Simulation summary

Within r2SCAN+rVV10, a neutral As atom on C's site in H-saturated diamond(110) (1.07 nm² cell) (remark: this method missed its lab check; a carrier lies partly on the slab's underside; includes a rearrangement of the surface; its electronic state is in doubt) is found to have an E_seg from atomic layer 5 to the outermost atomic layer (negative if favourable) of -4.04 eV.